Calculated properties

compound; space group; system; theory; remark; result
Li atom dissolved interstitially in amorphous Si3N4; -; midgap Fermi level; PBEsol on r2SCAN geometries; "not checked against measurements; a learned potential made the glass; the guest binds to a flaw of the glass in some cells"; thermodynamically stable charge state 1 e
La atom dissolved interstitially in amorphous Al2SiO5; -; midgap Fermi level; r2SCAN meta-GGA; "not checked against measurements; a learned potential made the glass"; thermodynamically stable charge state 3 e
an extra Ru atom in organosilicate glass (SiCOH) with two methyl groups to three Si; -; Fermi level at mid-gap; DD-PBE0 on r2SCAN geometries; "not checked against measurements; the glass is a bond-switching model"; thermodynamically stable charge state 1 e
interstitial Ga atom in organosilicate glass (SiCOH) with one methyl per three Si atoms; -; midgap Fermi level; r2SCAN+rVV10 on r2SCAN geometries; "not checked against measurements; the glass is a bond-switching model"; thermodynamically stable charge state 1 e
Al atom dissolved interstitially in amorphous Ta3N5; -; midgap Fermi level; r2SCAN+rVV10 on r2SCAN geometries; "not checked against measurements; a learned potential made the glass"; thermodynamically stable charge state 3 e
Al atom dissolved interstitially in amorphous Y2O3; -; midgap Fermi level; r2SCAN+rVV10 on r2SCAN geometries; "not checked against measurements; a learned potential made the glass"; thermodynamically stable charge state 3 e
an extra Na atom in amorphous Nb2O5; -; Fermi level at mid-gap; r2SCAN+rVV10 on r2SCAN geometries; "not checked against measurements; a learned potential made the glass"; thermodynamically stable charge state 1 e
extra Cu atom in phosphosilicate glass with one P to eight Si; -; midgap Fermi level; DD-PBE0 on r2SCAN geometries; "not checked against measurements; the glass is a bond-switching model"; thermodynamically stable charge state 1 e
single Al interstitial in low-density amorphous SiO2; -; midgap Fermi level; DD-PBE0 on r2SCAN geometries; "not checked against measurements; the glass is a bond-switching model; a higher charge may be more stable"; thermodynamically stable charge state 1 e
V atom dissolved interstitially in amorphous SiO2; -; midgap Fermi level; DD-PBE0 on r2SCAN geometries; "not checked against measurements; a learned potential made the glass"; thermodynamically stable charge state 2 e
an extra Ni atom in amorphous Si3N4; -; Fermi level at mid-gap; r2SCAN meta-GGA; "not checked against measurements; a learned potential made the glass; the guest binds to a flaw of the glass in some cells"; thermodynamically stable charge state 0.00 e
Ge; Fd-3m; Cu on Ge's site at the 30° Shockley partial, Burgers vector 1/6⟨112⟩, line along ⟨110⟩, glide plane (111), core structure: glide set, with its core atoms paired along the line, one defect per 16.1 Å of line; HSE06 on r2SCAN geometries; "not checked against measurements; an electronic state is unsure"; "most stable charge state at the dislocation core with the Fermi level at mid-gap -1 e; most stable charge state in the bulk with the Fermi level at mid-gap -2 e; (+1/0) transition level above the bulk valence band maximum for the defect in bulk material 0.02 eV; (0/-1) transition level above the bulk valence band maximum for the defect in bulk material 0.10 eV; (-1/-2) transition level above the bulk valence band maximum for the defect in bulk material 0.36 eV; (-2/-3) transition level above the bulk valence band maximum for the defect in bulk material 0.55 eV"
extra Ca atom in H-free amorphous silicon oxycarbide with 9% C; -; midgap Fermi level; r2SCAN meta-GGA; "not checked against measurements; the glass is a bond-switching model"; thermodynamically stable charge state 2 e
an extra Ru atom in amorphous SiOCN with 11% H; -; Fermi level at mid-gap; DD-PBE0 on r2SCAN geometries; "not checked against measurements; the glass is a bond-switching model"; thermodynamically stable charge state 0.00 e
cubic silicon (Si); No. 227; Ti_i at the interstitial-type Frank partial, Burgers vector 1/3⟨111⟩, line along ⟨110⟩, fault plane (111), core structure: 5/7 ring, with every atom fourfold, one defect per 15.4 Å of line; HSE06 on r2SCAN geometries; not checked against measurements; "most stable charge state at the dislocation core with the Fermi level at mid-gap 1 e; most stable charge state in the bulk with the Fermi level at mid-gap 1 e; core-site defect level (+1/0) above bulk Ev 0.67 eV; (+2/+1) transition level above the bulk valence band maximum for the defect in bulk material 0.14 eV; (+1/0) transition level above the bulk valence band maximum for the defect in bulk material 1.07 eV"
Mo atom dissolved interstitially in amorphous SiO2; -; midgap Fermi level; r2SCAN+rVV10 on r2SCAN geometries; "not checked against measurements; a learned potential made the glass"; thermodynamically stable charge state 1 e
Ga atom dissolved interstitially in amorphous InGaZnO4; -; midgap Fermi level; DD-PBE0 on r2SCAN geometries; "not checked against measurements; a learned potential made the glass"; thermodynamically stable charge state 3 e
extra K atom in organosilicate low-k glass (SiCOH) with one methyl group bonded to each Si; -; midgap Fermi level; r2SCAN meta-GGA; "not checked against measurements; the glass is a bond-switching model"; thermodynamically stable charge state 1 e
single Bi atom inserted into an amorphous SiCN:H network with 39 at.% H; -; midgap Fermi level; r2SCAN meta-GGA; "not checked against measurements; the glass is a bond-switching model"; thermodynamically stable charge state 0.00 e
an extra Ga atom in amorphous SiO2; -; Fermi level at mid-gap; r2SCAN+rVV10 on r2SCAN geometries; "not checked against measurements; a learned potential made the glass"; thermodynamically stable charge state 1 e
single La impurity atom in amorphous BN with sp² bonding; -; midgap Fermi level; DD-PBE0 on r2SCAN geometries; "not checked against measurements; the glass is a bond-switching model"; thermodynamically stable charge state 1 e
an extra Sc atom in amorphous Si3N4; -; Fermi level at mid-gap; HSE06 on r2SCAN geometries; "not checked against measurements; a learned potential made the glass; the guest binds to a flaw of the glass in some cells"; thermodynamically stable charge state 1 e
an extra Ru atom in amorphous TiO2; -; Fermi level at mid-gap; HSE06 on r2SCAN geometries; "not checked against measurements; a learned potential made the glass"; thermodynamically stable charge state 3 e
Li atom dissolved interstitially in amorphous Zn2SiO4; -; midgap Fermi level; PBEsol on r2SCAN geometries; "not checked against measurements; a learned potential made the glass"; thermodynamically stable charge state 1 e